Calculated properties

* tetragonal Zn3P2S8 (space group P-4n2, tetragonal): r²SCAN+rVV10 formation energy from the elements -0.6 eV atom⁻¹
* Gd2Mo3O12 (space group Pba2): r2SCAN formation energy from the elements -2.7 eV atom⁻¹
* tetragonal ordered Hg0.8Cd0.2Se (space group I-4m2, tetragonal): r²SCAN+rVV10 formation energy from the elements -0.3 eV atom⁻¹
* ThRu (space group Cmcm): r2SCAN formation energy from the elements -0.5 eV atom⁻¹; vs measured: formation enthalpy = -121.8 kJ/mol (orthorhombic, 298 K)
* CrMn2AlB4 (space group Pmmm): r2SCAN formation energy from the elements -0.4 eV atom⁻¹
* hexagonal Zr5Sn4 (space group P6_3/mcm, hexagonal): r2SCAN formation energy from the elements -0.6 eV atom⁻¹
* BaMg3Cd12Te16 (space group I-43m): HSEsol formation energy from the elements -0.7 eV atom⁻¹
* strontiofluorite (SrF2): r²SCAN+U+rVV10 formation energy from the elements -4.3 eV atom⁻¹; vs measured: formation enthalpy = -289 kcal/mol (298 K)
* tetragonal Y3Sn6N11 (space group P4bm, tetragonal): r²SCAN+rVV10 formation energy from the elements -0.3 eV atom⁻¹
* monoclinic Sc6Se5 (space group C2/m, monoclinic): r2SCAN formation energy from the elements -1.6 eV atom⁻¹
* orthorhombic TlSmF4 (space group Pnma, orthorhombic): r2SCAN formation energy from the elements -3.6 eV atom⁻¹
* Ag2InGaO4 (space group P2/m): r²SCAN+rVV10 formation energy from the elements -1.3 eV atom⁻¹